Computed values

crystal & case & theory & remark & result \\
\hline
pristine RuAl (110) facet & surface Ru atom (bonded to H, 6 Al and 4 Ru; level with the adsorbate-free surface's top heavy atom) beside reacted SiMe3(NHSiMe3) (split into C5H16NSi2 (on Ru) and CH3 (on Ru)), coverage 1.00 × 10¹⁴ cm⁻² & PBEsol ΔSCF on r2SCAN+rVV10 geometries & its lab check passed, but had no case like this; its calibration, in a metal, may not carry over; other products may be lower & core-level Ru 3d5/2 binding energy (from the Fermi level, calibrated to one measured line) 278.54 eV \\
Ru(0001) (clean surface) & surface Ru atom (bonded to H and 9 Ru; level with the adsorbate-free surface's top heavy atom) beside intact adsorbed NEt3, coverage 0.99 × 10¹⁴ cm⁻² & PBEsol ΔSCF on r2SCAN+rVV10 geometries & its lab check passed, but had no case like this & core-level Ru 3d5/2 binding energy (from the Fermi level, calibrated to one measured line) 279.69 eV; core-level Ru 3d5/2 binding-energy shift (relative to the substrate's own line) -0.30 eV \\
bare Cu(111) & Ru atom (in C8H8O2Ru; bonded to 6 C, and to 3 Cu of the surface) of reacted tricarbonyl(1,3-cyclohexadiene)ruthenium (split into C8H8O2Ru (on Cu) and CO (on Cu)), coverage 1.14 per nm² & RPBE ΔSCF on r2SCAN+rVV10 geometries & its lab check passed, but had no case like this; its calibration, in a metal, may not carry over; other products may be lower; less sure for a transition metal in a compound & core-level Ru 3d5/2 binding energy (from the Fermi level, calibrated to one measured line) 280.46 eV \\